{"formula": "RuAl2", "sg": "I4/mmm", "case": "neutral Ru-on-Al antisite, under -0.5% of biaxial strain in the (001) plane, 27-atom cell, Ru-rich", "xc": "PBEsol", "formation energy [eV]": 0.7}
{"formula": "fluorite-type CoSi2", "sg": "Fm-3m, no. 225", "case": "Si_Co⁰ center, supercell size: 24 atoms, chemical potential limit: Si-rich", "xc": "PET-OMAD-S (machine-learned potential)", "formation energy [eV]": 0.6}